DFT results

SiH2(NHtBu)2 adsorbed on hydroxylated α-Al2O3(0001), with 15.3 bridging OH per nm², undissociated, 0.73 molecules/nm²
functional: r2SCAN+rVV10
closest H···O hydrogen-bonding contact, adsorbate N-H as donor: 1.99 angstrom
largest change in d(C–N) from the free to the adsorbed molecule: 0.020 angstrom
largest change in d(Si–N) from the free to the adsorbed molecule: 0.017 angstrom
largest change in d(N–H) from the free to the adsorbed molecule: 0.013 angstrom

CoSi [P2<sub>1</sub>3, #198], freestanding 0.66-nm-thick (100)-oriented thin film, at 300 K, transport along the better-conducting in-plane <100> axis, 12 atomic layers thick, two Co/Si surfaces each cut 1.32 Å above the adjacent Co/Si layer
functional: RPBE on rescaled r2SCAN geometries
remark: not checked against measurements; functionals differ widely on its moments
Sharvin conductance per unit width with E<sub>F</sub> shifted by -0.2 eV: 3.48 G₀/nm
Sharvin conductance per unit width with E<sub>F</sub> shifted by -0.1 eV: 4.77 G₀/nm
Sharvin conductance per unit width with E<sub>F</sub> shifted by +0.1 eV: 3.38 G₀/nm
Sharvin conductance per unit width with E<sub>F</sub> shifted by +0.2 eV: 3.54 G₀/nm

surface formed by adsorbing HBr on bare rutile TiO<sub>2</sub>(110) at an areal density of 2.6 nm⁻², 1.15 nm² surface cell
functional: HSE06//r2SCAN+rVV10
remark: sensitive to the slab's thickness
shift of the vacuum level from the unmodified surface, relative to the potential deep in the slab: 0.50 eV

amorphous SiO2 with 4.1 OH per nm², (cyclopentadienyl)tris(dimethylamido)hafnium adsorbed on a full inhibitor layer of trimethoxy(phenyl)silane (bound by SiPh(OMe)3 + H* → SiC8H11O2* + CH4O; 2.1 per nm²), less one molecule per cell,, 1.45 nm² cell
functional: transition-state theory on HSE06-D3(BJ)//r2SCAN+rVV10
remark: not checked against measurements; one patch of a glass that a learned potential made; the reference layer relaxed to a lower form; the slab has a lower form; with estimated vibrations
Arrhenius parameter E<sub>a</sub> of molecular desorption at 250 °C: 1.10 eV
log10 of the rate constant for non-dissociative desorption in s⁻¹ at 150 °C: 6.0
log10 of the rate constant for non-dissociative desorption in s⁻¹ at 250 °C: 8.6
log10 of the rate constant for non-dissociative desorption in s⁻¹ at 350 °C: 10.2

c-Si, complex formed by a N substitutional and a Ge substitutional (NSi–GeSi), charge 0, spin 1/2, about C3v symmetry, nucleus: N with 3 Si at 1.84 Å, part of the defect, 3.09 Å from the atom with the most spin
functional: DD-PBE0 on HSE06 geometries
remark: sensitive to the k-mesh
¹⁴N Fermi contact hyperfine constant: 40.1 MHz
¹⁴N anisotropic hyperfine constant b (A∥ = a + 2b): 2.10 MHz
e²Qq/h (¹⁴N): -2.89 MHz
spin density integrated over the atom's Voronoi cell: 0.073 electrons

F_O in a-InGaZnO<sub>4</sub>, O site, originally CN = 3 with r(O–Ga) = 1.89, 1.89 Å and r(O–In) = 2.20 Å, E<sub>C</sub> − E<sub>F</sub> = 0, w.r.t. ½F<sub>2</sub> and ½O<sub>2</sub>
functional: r2SCAN meta-GGA
remark: a learned potential made the glass; not checked against measurements; one site in one model
E^f (q = +1): -1.05 eV
E^f (q = -1): 0.65 eV

Si dangling bond (back-bonded to two Ge and one Si) near the HfO<sub>2</sub>/SiO<sub>2</sub>/Si<sub>0.75</sub>Ge<sub>0.25</sub>(001) interface with Si<sub>0.75</sub>Ge<sub>0.25</sub> strained to Si, 0.6 Å into the Si0.75Ge0.25 from interface 4, the lower (001) face of Si0.75Ge0.25 against SiO2, total charge 0, reaction: Si• + HCl → Si-Cl + H
functional: HSE06 hybrid DFT
remark: one path at one site in one model; a route with other bond changes is lower; the released atom ends up bonded, not free; not checked against measurements
apparent activation energy relative to the separated neutral dangling bond and gas-phase HCl: 1.87 eV

4H-SiC (P63mc) with Ge on 0.781% of the Si sites (3.8×10²⁰ cm⁻³), periodic array of neutral dopants, site beside 4 C (hexagonal), at the undoped r2SCAN lattice, site symmetry 3m, no spin-orbit coupling
functional: r2SCAN meta-GGA
remark: not checked against measurements; another form is close in energy, and other methods may prefer it
calculated minimum filled-to-empty band gap E<sub>gap</sub> of the doped material across the Brillouin-zone sampling points: 2.604 eV

He + Rb system (two neutral atoms in free space), lowest-lying state found, central collision (b = 0), energy in the centre-of-mass frame
functional: scalar-relativistic PBE0
remark: not checked against measurements
minimum approach distance at an energy of 1 eV: 1.955 angstrom
minimum approach distance at an energy of 3 eV: 1.636 angstrom
minimum approach distance at an energy of 10 eV: 1.286 angstrom
minimum approach distance at an energy of 30 eV: 0.951 angstrom
minimum approach distance at an energy of 100 eV: 0.641 angstrom
minimum approach distance at an energy of 300 eV: 0.4293 angstrom

GaN(10-10), with one F on each top Ga and one H on each top N, band of the antisymmetric Ga-N stretch of NH bonded to three Ga (mixed with the skeletal bend at NH bonded to three Ga; skeletal bend at Ga bonded to F and three N; 11 modes per cell), cell area 1.0 nm²
functional: r2SCAN+rVV10
average length of the stretching bonds: 1.942 angstrom
axial component of the bond's Cartesian interatomic force constant: 9.1 eV/Å²

zinc-blende GaAs, interstitial H (H<sub>i</sub>), lowest-energy configuration for each charge state
functional: HSE06 hybrid DFT
Ω<sub>rel</sub> for q = -1 with E<sub>F</sub> at the valence-band maximum: 3.1 Å^3
relaxation volume for q = -1, E<sub>F</sub> at the CBM: -15.8 Å^3
linear strain dependence of the formation energy under in-plane biaxial tension on (001), defect charge -1, Fermi level pinned at the valence band edge: -16 meV/%
strain derivative of the defect formation energy for uniaxial stress along [110] (tensile strain positive), charge state -1, E<sub>F</sub> at the VBM, minimum over defect orientations: -11 meV/%
formation energy change per unit tensile strain under [110] uniaxial stress, highest value over orientations, q = -1, E<sub>F</sub> at the valence band maximum: -4 meV/%

oxygen vacancy with incorporated hydrogen near the interface between amorphous SiO<sub>2</sub> and the amorphous InGaZnO<sub>4</sub> beneath it, in the amorphous SiO<sub>2</sub>, 0.3 Å away from interface 1
functional: HSE06 hybrid DFT
remark: one site in one model
total spin moment in charge state +1: 0.00 μ_B
shortest bond length of the H atom, to Si, charge state +1: 1.527 angstrom
q<sub>IAO</sub>(H), charge state +1: -0.31 e